1. (101) surface of α-cristobalite SiO<sub>2</sub> with a single-silanol density of 4.9 nm⁻², etch step (*O)Si(OH)3 + H2O(g) → *OH + Si(OH)4(g) (H2O breaking the last Si-O back bond; once the site has reacted with 2 H2O), 1.63 nm² cell: transition-state theory on r²SCAN+rVV10 (remark: this method missed its lab check on barriers; a higher saddle may lie on the way) log10 of the rate of crossing the barrier in s⁻¹ (from the gas at 1 Torr, per free site, 250 °C) -6.7, log10 of the rate of crossing the barrier in s⁻¹ (from the gas at 1 Torr, per free site, 600 °C) -3.2, log10 of the rate constant of crossing the barrier in s⁻¹ (from the adsorbed state, 25 °C) -14.2, log10 of the rate constant of crossing the barrier in s⁻¹ (from the adsorbed state, 250 °C) -2.6, log10 of the rate constant of crossing the barrier in s⁻¹ (from the adsorbed state, 600 °C) 3.7
2. conversion of the SiH<sub>3</sub>OC(CH<sub>3</sub>)(CHC(CH<sub>3</sub>)(O)) adsorbate to acetylacetonate and SiH<sub>3</sub> adspecies at the Si-terminated (011) face of PtSi (Miller indices for a unit cell with b < a < c), acac: acetylacetonate: harmonic transition-state theory on RPBE//rev-vdW-DF2 (remark: the saddle is mainly another motion than the bond's breaking) log10 of the backward rate constant in s⁻¹ (300 °C, per site at unit coverages) -1.4, log10 of the reaction probability per collision from the gas (300 °C) -5.0
3. reaction Mo((CH3)3CN)2* → Mo(CH3C(CH2)(CH3)N)((CH3)3CN)* + H* on Si-terminated hexagonal MoSi2(10-11): optB88-vdW//rev-vdW-DF2 (remark: the same calculation in rev-vdW-DF2 missed its lab check) activation barrier from the adsorbed reactant 1.44 eV
4. the reaction CH2C(CH2)CO* → CH2CCH2* + CO* on Ru(0001): RPBE//rev-vdW-DF2 activation barrier from the adsorbed reactant 0.20 eV
5. amorphous In-Ga-Zn oxide (In:Ga:Zn = 4:2:3), random atom, defect-free: r²SCAN ΔSCF (remark: not checked against measurements; a learned potential made the glass) core-level In 3d binding-energy shift (relative to its element's mean in the defect-free film, mean over 12 sites) -0.02 eV, core-level In 3d binding-energy shift (relative to its element's mean in the defect-free film, lowest of 12 sites) -0.48 eV, core-level In 3d binding-energy shift (relative to its element's mean in the defect-free film, highest of 12 sites) 0.31 eV, scatter (1σ) of the core-level In 3d binding-energy shift (over 12 sites) 0.25 eV, core-level In 3d binding-energy shift (relative to its element's mean in the defect-free film, mean over the 5 sites where it's bonded to 5 O) 0.10 eV, core-level In 3d binding-energy shift (relative to its element's mean in the defect-free film, mean over the 7 sites where it's bonded to 6 O) -0.10 eV
6. non-crystalline In<sub>2</sub>O<sub>3</sub>, In atom (neighbours O at 2.04, 2.14, 2.18, 2.19 and 2.20 Å; nearest metal In at 3.23 Å; 2.89 Å from the defect) at interstitial H (charge +1; as a hydroxyl; nearest metals In at 2.5 Å, In at 2.5 Å, In at 2.7 Å, In at 2.8 Å and In at 2.9 Å): LAK ΔSCF on r²SCAN geometries (remark: not checked against measurements; a learned potential made the glass; without the cell's charged background, about 0.2 eV higher per unit of positive charge) core-level In 3d binding-energy shift (relative to its element's mean in the defect-free film) 0.58 eV
7. the gas-phase reaction Ca(OtBu)2 → Ca(OH)(OtBu) + Me2C=CH2: CCSD(T)//PBE0-D3(BJ) (remark: not checked against measurements) reaction enthalpy at 298 K 64.5 kJ/mol
8. bare Mo(110), Cl atom (in ClW; bonded to W) of reacted WCl5 (split into ClW (on Mo) and 4 × Cl (on Mo)), coverage 0.89 per nm²: RPBE ΔSCF on r²SCAN+rVV10 geometries (remark: its lab check passed, but had no case like this; other products may be lower; a charge-transfer final state, so the main line may lie higher) core-level Cl 2p3/2 binding energy (from the Fermi level, calibrated to one measured line) 198.41 eV
9. oxygen vacancy (V_O) in amorphous gallium zinc oxide with Ga:Zn = 5:1, mean over samples: HSE06 (remark: a learned potential made the glass; not checked against measurements; the RPA puts such levels lower in energy) transition level below conduction band (+2/0, between each charge's most stable site) 0.36 eV
10. amorphous In-Ga-Zn-O (In:Ga:Zn = 2:2:1), O atom (bonded to 1 In and 2 Ga; 3.15 Å from the defect) at interstitial H (charge -1; as a hydroxyl; nearest metals Zn at 2.3 Å, Ga at 2.4 Å, Ga at 2.4 Å, In at 2.8 Å and In at 2.9 Å): LAK on r²SCAN geometries (remark: such values missed their lab check; a learned potential made the glass; it may ionize in a larger cell; metals trap two of the electrons, and in HSE06 such forms are almost never as stable as charge +1) quadrupole coupling C_Q of ¹⁷O 5.08 MHz
11. glassy ZrO<sub>2</sub>, reaction Zr-O + HCl → Zr-Cl + H-O of one molecule with one Zr-O bond, at one 2.02 Å bond picked as typical, with the attacked Zr bonded to 7 O, and the leaving O to 3 Zr at angles of 107° and 145° to the bond: r²SCAN+rVV10 (remark: a learned potential made the glass; other bonds change too; the molecule falls apart with no barrier; the attacked bond doesn't fully break) zero-point correction to the reaction energy (from the free gas and the empty glass) 0.20 eV
12. one Y atom on free-standing graphene with a divacancy whose 4 rim atoms are replaced by O: RPBE on r²SCAN+rVV10 geometries (remark: not checked against measurements; leaving the opening costs more) barrier to pass through the sheet from its deepest site 1.91 eV
13. CH<sub>2</sub> adsorbed on the (110) facet of Mo<sub>3</sub>Si with Si as the terminating layer: r²SCAN+rVV10//rev-vdW-DF2 (remark: the same calculation in rev-vdW-DF2 missed its lab check) formation energy (against CH4(g) and H2(g)) 0.98 eV
14. Si4O5N2 on Si(001), Si dangling bond (backed by three Si, a centre of the Pb family) near the interface, 0.9 Å into the Si from interface 1, total charge +1, reaction: Si-H → bare Si + H in a nearby bond: r2SCAN (remark: one path at one site in one model; the products have a lower arrangement; the same calculation in HSE06 missed its lab check) energy of the final state relative to the neutral passivated site alone and a hole at the valence edge of Si 1.80 eV
15. a-HfO<sub>2</sub> slab with 6.7 surface OH per nm², reaction HfCl4 → HfCl3* + Cl* at a full inhibitor layer of benzenethiol (bound by PhSH + OH* → C6H5S* + H2O; 4.2 per nm²), 1.19 nm² cell, gas at 10 Pa: transition-state theory on ωB97M-V//r²SCAN+rVV10 (remark: not checked against measurements; one patch of a glass that a learned potential made; the product can fall back, so it assumes a further step that takes 1 s; with estimated vibrations) log10 of the net rate per site in s⁻¹, ignoring competing reactions (150 °C) -13.9, log10 of the net rate per site in s⁻¹, ignoring competing reactions (250 °C) -13.8, log10 of the net rate per site in s⁻¹, ignoring competing reactions (350 °C) -13.7
16. amorphous Ga2O3, O atom (bonded to 3 Ga at 1.90 to 2.05 Å), defect-free, quenched sample 3: HSE06 on r²SCAN geometries (remark: such values missed their lab check; a learned potential made the glass) quadrupole coupling C_Q of ¹⁷O 3.55 MHz